First-principles data

- monoclinic LiCr3O8 in C2/m: r2SCAN+U mean Bader basin volume (Li) 3.2 Å³, mean Bader basin volume (Cr) 7.3 Å³, mean Bader basin volume (O) 14.4 Å³
- orthorhombic W2CoB2 in Immm: r2SCAN meta-GGA mean Bader basin volume (W) 12.6 Å³, mean Bader basin volume (Co) 9.8 Å³, mean Bader basin volume (B) 7.9 Å³
- orthorhombic La4Ni2Ag in Cmcm: r2SCAN meta-GGA mean Bader basin volume (La) 27.6 Å³, mean Bader basin volume (Ni) 25.5 Å³, mean Bader basin volume (Ag) 36.0 Å³
- orthorhombic Sr2AuZn2 in Amm2: r2SCAN meta-GGA mean Bader basin volume (Sr) 21.0 Å³, mean Bader basin volume (Au) 32.8 Å³, mean Bader basin volume (Zn) 29.4 Å³